Calculated properties

crystal  system  theory  remark  result
a free-standing (100) film of 5 cation layers cut from rock salt (Fm-3m) MgO  bare  r2SCAN+rVV10  this method missed its lab check  change from the bulk in the spacing between cation layers 1 and 2 (counted from the surface, mean of both faces) -1.0 %; change from the bulk in the spacing between cation layers 2 and 3 (counted from the surface, mean of both faces) 0.3 %
the gas-phase reaction Ta(NtBu)Me3 → Ta(NtBu)Me2 + Me  -  a collision-limit estimate on PBE0-D3(BJ)  not checked against measurements  log10 of an upper bound on the high-pressure rate constant in s⁻¹ (200 °C) -18.1; log10 of an upper bound on the high-pressure rate constant in s⁻¹ (300 °C) -11.7; log10 of an upper bound on the high-pressure rate constant in s⁻¹ (400 °C) -7.2